First-principles data

Ga3Al2N2Sb3 (Cm), (010) surface, 7.7 Å film by PBEsol => IP 4.8 eV
ordered Ga0.2Al0.8P0.4As0.6 (100) (I-4m2), 4.0 Å thick film by HSE06 => IP 6.1 eV
GaAlAsSb (R3m), (11-20) surface, 8.4 Å film by r2SCAN+D4 => IP 5.1 eV
NbSn3S8, sheet by HSE12 (remark: doubtful: the k-points may have missed a band edge, or a crossing of bands) => IP 5.8 eV
Ca2Pd2Bi (100) (C2/c), 9.7 Å thick film by r2SCAN => IP 2.9 eV
tetragonal potassium tetrahydroborate (100), 9.3 Å thick film by SG4 => IP 6.3 eV
BeZnS2, (010) film, about 12 Å thick ({10-10} on the underlying hexagonal axes), with Se for the outermost S by r2SCAN => IP 5.8 eV
FrVTe2 (001) (C2/c), 8.5 Å thick film by r2SCAN+D3(BJ) => IP 4.2 eV
ScIn3GaN5 (R3m), (11-20) surface, 6.9 Å film by PBEsol => IP 4.9 eV
Cu2CdGeSSe3 (010) (Cm), 4.0 Å thick film by AM05 => IP 5.3 eV
CdSiN2 (010) (Pna2_1), 13.3 Å thick film by PBEsol => IP 5.7 eV
Li2SnF6 (lithium hexafluorostannate) (P4_2/mnm), (001) surface plane, 4.6 Å thick film by LDA => IP 8.8 eV
SiS2 (Pna21), (110) surface, 13.9 Å film by HSE06 => IP 6.9 eV
WMoSSe3, sheet by PBEsol (remark: doubtful) => IP 5.5 eV
ordered Mg0.25Cd0.5Zn0.25O (010) (C2/m), 4.7 Å thick film by HSE06 => IP 5.0 eV
VOF2 (vanadyl difluoride) (Imm2), sheet, 2-layer by LDA+U => IP 7.9 eV
Mg2SSe (I-42d), (110) surface, 6.1 Å film by r2SCAN => IP 6.2 eV
InCdBr3 (010) (Pnma), 8.1 Å thick film by HSE06 => IP 6.4 eV
Cs2PdS2 (Cmc21), (010) surface, 12.5 Å film by HSE03 => IP 3.2 eV
BeCu2Br4 (100) (I-42m), 5.6 Å thick film by LDA => IP 5.9 eV
B-tantalum(V) oxide (001) (C2/c), 8.1 Å thick film by HSE06 => IP 9.5 eV
CuSn2GaO4 (100) (C2/m), 5.6 Å thick film by HSE06 => IP 5.3 eV
KGaPo2 (100) (I4/mcm), 8.7 Å thick film by optB88-vdW => IP 5.0 eV
Sc2Se3 (scandium(III) selenide) (P-3m1), sheet, 2-layer by rev-vdW-DF2 => IP 6.4 eV
Pb5SSe2Te2 (C2/m), (010) surface, 8.8 Å film by WC => IP 4.6 eV
SiSSe (P2_1/c), sheet, 2-layer by r2SCAN+D3(BJ) => IP 6.4 eV
Ti2TeSe6, Po substituting for Te in a sheet, 1 in 5 by HSE06 => IP 5.9 eV
Ca2ZnNAs (P21/m), (010) surface, 3.8 Å film by N12 => IP 2.5 eV
IrInO4 (P2/c), (001) surface, 5.3 Å film by SCAN+rVV10 => IP 6.0 eV
PdNiTe (010) (Pnma), 3.7 Å thick film by r2SCAN => IP 4.6 eV
BeCdSe2 (Pmn21), (100) surface, 9.7 Å film by r2SCAN+SOC => IP 6.0 eV
LaFe2AlO6 (Imm2), (100) surface, 11.1 Å film by r2SCAN => IP 5.4 eV